First-principles data

LDA run on SnTi2S2SeTe3 (space group P1) (remark: doubtful: it includes the strain energy of another functional's geometry) finished: energy of mixing from Ti3S2SeTe3 and Sn3S2SeTe3 in the R3 structure = 37.64 meV/atom
SCAN run on Mn6N (space group C2/m), neutral manganese on the nitrogen site, 28-atom supercell finished: density of states within about 0.4 eV of the Fermi level = 1.066 states/eV per atom
HSE run on GaTi5Sb2 (space group I4/mcm), (101)-oriented surface, slab thickness = 6.9 Å finished: density of states within about 0.2 eV of the Fermi level = 0.563 states/eV per atom
r2SCAN+rVV10 run on RhFeBaAs2 (space group I-4m2), neutral rhodium on the arsenic site, 25-atom supercell finished: spin polarisation near the Fermi level = -4.76 %, largest spin moment on one atom = 3.063 μB
HISS run on Ag2S (space group P212121), (100) surface, 8.8 Å film finished: ionization potential = 6.36 eV
GGA-PBEsol run on RhMo5Nb6 (space group Immm) finished: volume = 16.2 Å³ per atom
r²SCAN run on Pb4SnSi (space group Cm) finished: formation energy = 0.23 eV per atom
HSE run on Sn5GeSe6 (space group C2/m), (010)-oriented surface, slab thickness = 18.7 Å finished: ionization potential = 4.35 eV